First-principles data

Mg2Hg2Te3Se (Pm) was studied in DFT-HSE06 (remark: doubtful: it includes the strain energy of another functional's geometry), where its ΔE_mix vs. Pmn21 MgHgTe2 and Pmn21 MgHgSe2 equals -9.154 meV atom⁻¹.